Calculated properties

MoAl4 in Cm, No. 8, substitutional Ag impurity at the Mo site (11-fold site), site fraction 1/6 | DFT (PBEsol) | density of states within about 0.4 eV of the Fermi energy 0.264 states/eV per atom
RhCu2Al3 in P4/mmm, No. 123, substitutional Si impurity at the Al site (next to 6 Al, 4 Cu and 4 Rh), site fraction 1/12 | vdW-DF-cx | density of states within about 0.4 eV of the Fermi energy 0.333 states/eV per atom
Ca3Pt3Cu in Cmcm, neutral Cu vacancy, 42-atom cell | GAM | density of states within about 0.4 eV of the Fermi energy 0.404 states/eV per atom
V2Co2Zn in P4/mbm, No. 127 | HSE12 | density of states within about 0.4 eV of the Fermi energy 0.334 states/eV per atom
UCoGa in P-62m, No. 189, substitutional Hg impurity at the Ga site, 16.7% Hg doping | r2SCAN meta-GGA (remark: doubtful) | density of states within about 0.4 eV of the Fermi energy 0.984 states/eV per atom | electron spin polarization in an energy window around EF 37.66 % | cell spin magnetic moment 10.17 μ_B | largest atomic spin magnetic moment 1.870 μ_B
Zr5CuSb3 in P63/mcm | OFR2 | density of states within about 0.4 eV of the Fermi energy 0.593 states/eV per atom
Mg2Fe3P in R-3m, No. 166, neutral P vacancy, calculated in a cell of 24 atoms | DFT (PBEsol) (remark: not the ground state) | density of states within about 0.4 eV of the Fermi energy 0.889 states/eV per atom | electron spin polarization in an energy window around EF -41.29 % | cell spin magnetic moment 20.55 μ_B | largest atomic spin magnetic moment 1.928 μ_B
HfZr2MoN4 in P3m1, neutral Hf vacancy, 32-atom cell | r²SCAN+SOC | density of states within about 0.4 eV of the Fermi energy 0.412 states/eV per atom
In4Ga4N7As in Pm, No. 6 | DFT (PBEsol) | density of states within about 0.4 eV of the Fermi energy 0.064 states/eV per atom | Hill shear modulus 53.35 GPa | Hill-averaged Young's modulus 140.9 GPa | isotropic Poisson ratio (VRH) 0.321 | Vickers hardness (empirical model) 8.056 GPa
ScHfIrRh in F-43m, No. 216 | r2SCAN meta-GGA | density of states within about 0.4 eV of the Fermi energy 0.597 states/eV per atom
Nb2Mo3N5 in P-6m2, No. 187 | HSE06 hybrid DFT | density of states within about 0.4 eV of the Fermi energy 0.362 states/eV per atom
Ti4ZnAl11 in P4mm, No. 99 | TASK | density of states within about 0.4 eV of the Fermi energy 0.306 states/eV per atom